Computed values

Calculations on the (100) surface of Ni5Ga2Si [I4/mmm] (3.6 Å film) with r2SCAN (remark: doubtful) yield a density of states N(E) averaged over approximately EF ± 0.2 eV of 0.697 states/eV per atom.
With HSE06, we obtain for a neutral Al vacancy (site 2 of 3) in Rh4PtAl5 [P4/mmm] (40-atom cell) a density of states N(E) averaged over approximately EF ± 0.4 eV of 0.237 states/eV per atom.